First-principles data

With AMSET without the carriers' screening of phonons (r²SCAN's bands fitted to HSE06's, with spin-orbit coupling), we obtain for CaPo (space group Fm-3m) an AMSET hole drift mobility at T = 600 K of 27 cm2/V·s, an AMSET power factor S²σ at optimal hole doping at 600 K of 6.1 μW/(cm K²), a thermoelectric power from AMSET for 10¹⁹ holes/cm³ at 600 K of 300 μV K⁻¹, a ZT_max (p-type, T = 600 K, κph assumed) of 0.28, an AMSET hole mobility along the second-best axis at 600 K of 27 cm2/V·s and an intrinsic hole–polar-phonon scattering rate at 600 K of 166.2 per ps.

Calculations on the (101) surface plane of silver orthosilicate (Ag4SiO4) (space group P42/n) with PBEsol yield a surface formation energy of 0.56 J/m^2.

With r²SCAN, we obtain for Bi3InTa4O16 (10-1) (space group P1) a surface formation energy of 0.90 J/m^2.

Calculations on La3CuGeSe7 (space group P63) with r²SCAN+rVV10 yield an aa component of the lattice thermal conductivity tensor at 300 K (BTE with r2SCAN force constants) of 1.59 W/m·K, a phonon thermal conductivity along b at 300 K from r²SCAN Boltzmann transport calculations of 1.59 W/m·K, a κph ∥ c (300 K, BTE, r2SCAN) of 2.03 W/m·K, a cutoff MFP giving half of the total lattice thermal conductivity at 300 K by the BTE with the r2SCAN meta-GGA of 39.2 nm, a κL (avg., isotopically pure, 300 K, r2SCAN-BTE) of 1.76 W/m·K and a relative weight of four-phonon processes in the scattering of heat-conducting phonons at 300 K (r2SCAN Boltzmann transport) of 4.7 %.

With r²SCAN, we obtain for Sm2Pd2In (space group P4/mbm) a minimum eigenvalue of the electron-phonon resistivity tensor ρe-ph at 300 K of 38.31 micro-ohm cm.

Calculations on BaY2Te4 (space group Pnma) with HSE06 yield a theoretical bandgap energy of 1.41 eV.

Calculations on β-yttrium disilicate (space group C2/m) with PBE0, of the electrons alone, at long wavelengths yield a linear birefringence of 0.055 and a refractive index of 1.713. Measurements on Y2Si2O7 (phase not stated) find a refractive index of 1.731 (at 589 nm, least principal value).

With HSEsol, we obtain for CuHgMn2O6 (space group C2/m) a net magnetization of 0.00 μB/atom.

Calculations on CuCrO2 (space group R-3m) with Meep, on r²SCAN+U with the gap of HSE06 yield a wire-grid polarizer extinction ratio at 193 nm of 31.3 dB and a wire-grid transmission for the passed polarisation at 193 nm of 28 %.

With r²SCAN, we obtain for CuHgInTe3 (310) (space group C2221) a surface formation energy of 0.29 J/m^2.

Calculations on Ge5Te6 (001) (space group C2/m) with r²SCAN yield a surface formation energy of 0.10 J/m^2.

Calculations on Tl3AsO4 (space group P63) with r²SCAN+rVV10 yield a net magnetization of 0.00 μB/atom.